Simulation summary

interstitial H in amorphous In-Hf oxide (In:Hf = 5:1), 155-atom sample no. 5 / DD-PBE0 + transition-state theory with r2SCAN prefactors (remark: a learned potential made the glass; the activation energy is too high, to judge by measurements on In-Ga-Zn oxides) / activation energy of diffusion for the defect in the +1 charge state, 100–400 °C: 1.01 eV / lg(D_0 / cm² s⁻¹), charge state +1, Arrhenius fit over 100–400 °C: -1.5
a-In–Ga–Zn–O with cation ratio In:Ga:Zn = 1:3:6, Zn atom (bonded to 4 O; to 5 O without the defect; 2.59 Å from the defect) at an O vacancy holding one H (charge -1; as H on metal; the missing O was bonded to 1 Ga and 3 Zn; nearest metals Ga at 1.8 Å, Zn at 2.0 Å, Zn at 2.0 Å, Zn at 2.6 Å and In at 3.3 Å) / HSE06 on r2SCAN geometries (remark: such values missed their lab check; a learned potential made the glass; it may ionize in a larger cell; metals trap two of the electrons, and in HSE06 such forms are almost never as stable as charge +1) / electric quadrupole interaction constant C_Q(⁶⁷Zn): 17.0 MHz
a-In–Ga–Zn–O with cation ratio In:Ga:Zn = 3:1:2, H atom (neighbours Ga at 1.65 Å (which has 4 O), In at 2.38 Å (3 O); nearest O at 2.71 and 2.73 Å) at an O vacancy holding one H (charge 0; as H on metal; the missing O was bonded to 2 In and 1 Ga; nearest metals Ga at 1.8 Å, In at 2.4 Å, In at 2.5 Å, Ga at 3.1 Å and Zn at 3.2 Å) / HSE06 on r2SCAN geometries (remark: a learned potential made the glass; it may ionize in a larger cell; this form is never the stable one in HSE06) / s-channel spin population in the atom's projector augmented-wave sphere: 0.023 electrons
reactant complex of the gas-phase abstraction MoH2(EtCp)2 + CH3 → MoH(EtCp)2 + CH4, spin-1/2 state / ωB97X-D3(BJ) / Mo-H bond length (bond that breaks during the reaction): 1.67 Å / Mayer bond order of the Mo–H bond broken in the reaction: 0.84 / C-H bond distance (bond that forms during the reaction): 2.66 Å / Mayer bond order of the new C–H bond made by the reaction: 0.02
gaseous B(NH2)(NHtBu)2, name: aminobis(tert-butylamino)borane / ωB97M-V//ωB97X-D3(BJ) / N 2p contribution to the orbital from which the electron is removed in vertical ionisation: 86 % / C 2p contribution to the orbital from which the electron is removed in vertical ionisation: 10 % / root-mean-square radius of the orbital emptied on vertical ionisation: 1.9 Å
initially bare Ge(100), with buckled dimers (p(2×2)), then modified (added HCl: 4.7 per nm²), recoil ejection of Cl from the surface, kick along the outward normal to the Cl atom, which has 1 Cl-Ge bond to the surface and is outermost, 1.28 nm² cell at 0 K / r2SCAN molecular dynamics (remark: this method missed its lab check on differences between elements' cohesive energies; from the kinematics of one elastic head-on hit from behind, so not a sputtering threshold) / He ion energy required to give the threshold recoil in a head-on elastic collision: 11.1 eV / Ne ion energy required to give the threshold recoil in a head-on elastic collision: 4.39 eV / Ar ion energy required to give the threshold recoil in a head-on elastic collision: 4.08 eV / Kr ion energy required to give the threshold recoil in a head-on elastic collision: 4.86 eV / Xe ion energy required to give the threshold recoil in a head-on elastic collision: 6.07 eV / threshold incident electron energy E_th for knock-on ejection: 61.9 keV
HfSiO4 in I41/amd, Al on the Si site paired with P on the Si site, charge +1, spin 1/2, about Cs symmetry, nucleus: Al with 4 O at 1.70 to 1.81 Å, part of the defect, 1.81 Å from the atom with the most spin / HSE (remark: the isotropic part lacks core polarization) / ²⁷Al isotropic hyperfine coupling constant: -21.9 MHz / ²⁷Al anisotropic hyperfine constant b (A∥ = a + 2b): 1.45 MHz
hexagonal La2O3 in P-3m1, Al on La's site next to interstitial H, charge -1, Cs symmetry, local vibrational mode: the 2nd highest of 7 / PBEsol at r2SCAN's lattice / harmonic wavenumber for a supercell of 70 lattice sites with single-k-point sampling: 876 cm^-1
a 5-layer stack of InSe in AbbA BccB AbbA CaaC AbbA stacking, sites lettered from the bottom, anions in capitals / optB86b-vdW (remark: not checked against measurements) / fixed lattice constant (a = a_monolayer): 4.022 Å / electrostatic potential of the top vacuum region relative to the bottom one: -2.0 mV / out-of-plane 2D polarization (positive upward): -0.018 pC/m
α-AlF3(01-12) with one added AlF3 unit, ligand transfer F* + Zn(CH3)2 → CH3* + ZnF(CH3), which hands CH3 to the added Al atom (originally bonded to 5 F), 1.92 nm² cell / ωB97M-V//r2SCAN+rVV10 (remark: not checked against measurements) / ΔE_ads before reaction (negative if bound): -0.96 eV / E_rxn, isolated reactants to isolated products: 0.66 eV / ΔE_rxn (separated reactants → adsorbed products, before desorption): -0.88 eV / desorption energy of the product molecule: 1.54 eV
amorphous HfO2 with 2 Cl substituted for each O at 0.8 per nm², from the bare surface, recoil ejection of HfCl from the surface, HfCl incl. shared ligands, outward surface-normal kick, 5 Hf-O, 1 Cl-Hf surface bonds, Hf 1.50 Å below the top atom, 1.19 nm² cell, 0 K / r2SCAN molecular dynamics (remark: not checked against measurements; it probably comes clear as an ion, and the cost of making it neutral is counted; it passes close to another atom; a learned potential made the glass; the threshold for a recoil of one of its atoms alone could be quite different) / ejection threshold energy, Hf leaving as HfClO2: 20.3 eV
Si2CN4 in Aea2, Nb on Si's site, with chemical potentials relative to the elements of -2.85 eV for Nb and -2.98 eV for Si / r2SCAN with HSE06 band edges (remark: the host itself is unstable; the chemical potentials are unsure; not converged with the cell's size; an unsure finite-size correction; not checked against measurements) / E_f(q = -3, E_F = E_VBM): 17.29 eV
clean (100) surface of silicon with buckled dimers in a p(2×2) arrangement, one impact of a neutral 50 eV Xe atom, normal incidence, aimed 0.1 Å from the topmost Si atom, impact parameters 0.10 Å to top-layer Si and 1.82 Å to Si lying 1.4 Å below the top, slab temperature 0 K / r2SCAN molecular dynamics (remark: the slab is thin for this impact; one trajectory, not a mean) / max. Xe depth relative to the highest host atom (positive below, negative above): 5.56 Å
reaction Al(CH3)3Cl* + ZrCpCl2* → Zr(CH3)CpCl2* + Al(CH3)2Cl* on Al-terminated D023-ZrAl3(110) / optB88-vdW//rev-vdW-DF2 (remark: this method puts whole depositions too far uphill) / surface reaction energy ΔE, each adsorbate in its own cell: -0.09 eV
a-In–Ga–Zn–O with cation ratio In:Ga:Zn = 5:1:6, O atom (bonded to 1 In, 1 Ga and 2 Zn; 2.47 Å from the defect) at an O vacancy with one H 2.7 Å away (charge -1; as H on metal; the missing O was bonded to 2 In and 2 Zn; the metals nearest to the vacant site are In at 1.7 Å, Zn at 1.9 Å, In at 2.0 Å, Zn at 2.7 Å and Ga at 3.6 Å) / HSE06 on r2SCAN geometries (remark: such values missed their lab check; a learned potential made the glass; it may ionize in a larger cell; metals trap two of the electrons, and in HSE06 such forms are almost never as stable as charge +1) / electric quadrupole coupling constant C_Q of the O-17 nucleus: 1.47 MHz
*CH3CNHCH3 → *CH3CNHCH2 + *H on the Co/Si-terminated CoSi2(110) facet / RPBE//rev-vdW-DF2 / forward activation barrier from the adsorbed reactant: 1.06 eV
aqueous oxidation of the Si-H bond of SiH(NH2)2-H (a cluster model of hydrogen-rich nitride or polysilazane) by peracetic acid, 3 more waters included explicitly, 1 mol dm⁻³ etchant, oxidation proceeds stepwise / r2SCAN-D4/SMD//B3LYP-D4 (remark: this method missed its lab check; no saddle was found, so a constrained structure stands in for it; in ωB97M-V/SMD it lies below a neighboring minimum, so is no barrier from that side) / Gibbs free energy change at 25 °C from the separated reactants to transition state 1 (Si-O bond-forming step): 20.0 kJ/mol
B substituting for Si at the coincidence interface of tetragonal MoSi2(110) with β-Si3N4(0001), one solute atom per 0.53 nm², matched at 3:1 surface cells, rotated by 29.9°, Si3N4 strained by 3.1% and 2.8% / GGA-PBEsol (remark: the same calculation in r2SCAN missed its lab check; an idealized interface, with no sites tried inside the Si3N4; the fracture surfaces are metastable; holds only for this coverage, as the guest rebuilds the face; includes a transfer of charge that parted faces wouldn't have) / change in ideal work of separation per segregant atom, Rice-Wang thermodynamic model, segregant on the Si3N4 fracture surface (negative if embrittling): -0.68 eV
amorphous In-Ga-Zn oxide (In:Ga:Zn = 1:4:1), O atom (bonded to 1 In and 2 Ga; 3.82 Å from the defect) at an O vacancy holding one H (charge +1; as H on metal; the missing O was bonded to 1 In and 2 Ga; nearest metals Ga at 1.8 Å, Ga at 1.9 Å, In at 2.4 Å, Ga at 3.2 Å and Ga at 3.5 Å) / r²SCAN (remark: not checked against measurements; a learned potential made the glass; without the cell's charged background, about 0.2 eV higher per unit of positive charge; with the core hole its sign may differ) / initial-state oxygen 1s core-electron binding energy minus its mean value in the film without defects: -0.28 eV / initial-state chemical shift of the O 1s XPS binding energy from the same atom's defect-free value: 0.07 eV
amorphous In-Ga oxide (In:Ga = 2:1), O atom (bonded to 3 In; 2.92 Å from the defect) at interstitial H (charge +1; as a hydroxyl; nearest metals Ga at 2.5 Å, In at 2.7 Å, In at 2.8 Å, Ga at 3.1 Å and In at 3.1 Å) / HSE06 on r2SCAN geometries (remark: such values missed their lab check; a learned potential made the glass; includes a lasting rearrangement of the glass) / electric quadrupole coupling constant C_Q of the O-17 nucleus: 5.62 MHz
BiSbTe3 in P2/m, Pd at an interstitial site, ordered alloy / DD-RSH-CAM / closest palladium–tellurium distance, charge state 0: 2.67 Å
a-In–Ga–Zn–O with cation ratio In:Ga:Zn = 2:1:2, Zn atom (bonded to 3 O; to 4 O without the defect; 1.66 Å from the defect) at an O vacancy with one H 2.1 Å away (charge -1; as H on metal; the missing O was bonded to 3 In and 1 Zn; the metals nearest to the vacant site are Zn at 1.7 Å, In at 1.7 Å, In at 2.1 Å, In at 2.6 Å and Zn at 3.6 Å) / LAK on r2SCAN geometries (remark: such values missed their lab check; a learned potential made the glass; it may ionize in a larger cell; metals trap two of the electrons, and in HSE06 such forms are almost never as stable as charge +1) / electric quadrupole interaction constant C_Q(⁶⁷Zn): 17.2 MHz
amorphous In-Ga-Zn oxide (In:Ga:Zn = 3:2:1), In atom (bonded to 6 O; 2.64 Å from the defect) at interstitial H (charge +1; as a hydroxyl; nearest metals Ga at 2.5 Å, In at 2.6 Å, In at 2.7 Å, In at 2.8 Å and In at 2.8 Å) / HSE06 on r2SCAN geometries (remark: such values missed their lab check, which had only other elements; a learned potential made the glass) / ¹¹⁵In quadrupole coupling C_Q (eQV_zz/h): 245 MHz
hydrated HF2⁻ cleaving the Si-Si bond of Si(OH)3-SiH2CH3, a cluster model of C-doped Si, 3 additional explicit water molecules, 1 M etchant, associative mechanism / ωB97M-V/SMD//B3LYP-D4 (remark: this method missed its lab check) / ΔG of the reactant complex vs. separated reactants (25 °C): 10.5 kJ/mol / first transition-state free energy with respect to infinitely separated reactants (silicon–fluorine bond formation and hydrogen transfer, 25 °C): 55.0 kJ/mol / relative Gibbs energy of the intermediate adduct (25 °C, separated reactants taken as zero): 26.7 kJ/mol / G_rel(TS2) for Si-Si scission and H transfer (T = 25 °C, isolated reactants = 0): 84.8 kJ/mol / product-complex free energy at 25 °C, referenced to the free reactants: -111.5 kJ/mol